First-principles data

With MS-PBEl, we obtain for the (001) surface of CuV4Te8 (F-43m) (film thickness 16.1 Å) (remark: doubtful: it includes the strain energy of another functional's geometry) a surface energy of 0.32 J/m².
Calculations on the (100) surface of Zn2ZrGe2 (Cmcm) (7.6 Å film) with DFT-r2SCAN yield a surface energy of 1.28 J/m².